We ran ωB97X-D3(BJ) on the gas-phase oxidative addition CuCl + SiH2Cl2 → Cu(SiH2Cl)Cl2 (remark: a species has a lower, rearranged form; an atom bridges the metal and another atom in the product; the path may end in a higher isomer of the product; a species is a high-lying triplet, not what would really form) and found that its Hirshfeld charge of the copper atom in the product is 0.56 e.